Computed values

| Formula | Symmetry | Case | Theory | Remark | log₁₀ c_eq (dissolved Ar atoms per host atom, T = 100 °C) | log₁₀ c_eq (dissolved Ar atoms per host atom, T = 400 °C) | log₁₀ c_eq (dissolved Ar atoms per host atom, T = 800 °C) |
|---|---|---|---|---|---|---|---|
| MoN | Pnma | interstitial Ar, Ar takes a site of N and pushes that atom out, under 1 bar of Ar, if no compound forms | RPBE on rescaled r2SCAN geometries | not checked against measurements; the defect's cell may have distorted, which slightly raises its energy; the small cell strains the interstitial, raising its energy | -180.0 | -102.9 | -67.2 |